We ran ωB97M-V/SMD//B3LYP-D4 with 12 explicit outer waters on the anation of [Ir(H2O)6]³⁺ by C2H3O2⁻ in aqueous medium to yield [Ir(C2H3O2)(H2O)5]²⁺ and H2O (ligand, in any protonation state: acetate) (remark: this method missed its lab check; the method's mean absolute error on like measurements is 2.5 log units) and found that its log10 K_assoc at T = 25 °C is 5.9 and its standard Gibbs free energy change for the reaction at 25 °C is -33.7 kJ mol⁻¹.
When the complexation equilibrium [Pd(C3H2O4)(H2O)2](aq) + C3H2O4²⁻(aq) ⇌ [Pd(C3H2O4)2]²⁻(aq) + 2 H2O (ligand, in any protonation state: malonate) is calculated with ωB97M-V/SMD//B3LYP-D4 with 12 explicit outer waters plus a DLPNO-CCSD(T) correction found without them (remark: the same calculation in ωB97M-V/SMD missed its lab check; the method's mean absolute error on like measurements is 2.3 log units), the log10 K_assoc at T = 25 °C is 6.1.
When the reaction of aqueous Au(NO3)(H2O) with NO3⁻ to form Au(NO3)2⁻ and H2O (ligand, in any protonation state: nitrate) is calculated with ωB97M-V/SMD//B3LYP-D4 with no outer waters (remark: this method missed its lab check; the method's mean absolute error on like measurements is 9.3 log units), the log10 K_assoc at T = 25 °C is 1.1 and the standard Gibbs free energy change for the reaction at 25 °C is -6.5 kJ mol⁻¹.
When the reaction of aqueous Ag(C3H4N2)(OH) with C3H3N2⁻ to form Ag(C3H3N2)2⁻ and H2O (ligand, in any protonation state: imidazole) is calculated with r2SCAN-D4/SMD//B3LYP-D4 with 12 explicit outer waters (remark: the same calculation in ωB97M-V/SMD missed its lab check; the method's mean absolute error on like measurements is 2.9 log units), the log10 K_assoc at T = 25 °C is 4.6.